First-principles data

Task: estimate the rSCAN result for Sr2Sc in I4/mmm (remark: without LO-TO splitting).
Answer: maximum zone-center phonon frequency (no LO-TO splitting) 148 cm⁻¹

Q: What does PBEsol give for Ba<sub>3</sub>Sr<sub>2</sub>N<sub>2</sub>S<sub>2</sub> in Cm, #8 (remark: doubtful)?
A: The low-frequency dielectric constant is 21.9.

Task: estimate the r2SCAN result for NaLaYAg in P4mm, #99 (remark: doubtful).
Answer: average Fermi velocity 2.711 10⁵ m/s

Q: What does PET-OMAD-S (machine-learned potential) give for CsTaOBrCl3 in P1?
A: The cell volume per atom is 28.5 A^3/atom.